crystal & space group & case & theory & remark & specific surface energy [J/m^2] & experiment \\
\hline
Tl8S3I2 & C2/m & (110) surface & r2SCAN+rVV10 & - & 0.23 & - \\
rhombohedral potassium bismuth sulfide (KBiS2) & R-3m & (10-14) surface & r²SCAN & - & 0.24 & - \\
cubic magnesium chromite (MgCr2O4) & Fd-3m & (331) surface & r²SCAN & - & 2.25 & - \\
Sb2C4O5F12 & C2/c & (22-1) surface & r2SCAN+D4 & - & 0.08 & - \\
monoclinic Ta5TiC3(20-1) surface & C2/m & - & r²SCAN & - & 3.04 & - \\
cubic Zn2Ti4O(211) surface & Fd-3m & - & r²SCAN & - & 1.95 & - \\
orthorhombic yttrium scandate (YScO3) & Pnma & (102) surface & r²SCAN & - & 1.63 & - \\
MgMo2O5 & Cmcm & (023) surface & r²SCAN & - & 0.71 & - \\
Mg3MoN4 & Pmn21 & (110) surface & r²SCAN & - & 1.28 & - \\
monoclinic AlCuTeSe(110) surface & Cc & - & r2SCAN+rVV10 & - & 0.57 & - \\
tetragonal lithium calcium silicate (Li2CaSiO4) & I-42m & (101) surface & r2SCAN+rVV10 & - & 1.34 & - \\
α-Si3N4 & P31c & (10-10) surface & r2SCAN+rVV10 & may be polar & 3.06 & Si3N4 (phase not stated): mean surface energy = 1.8 J/m² (clean powder surface) \\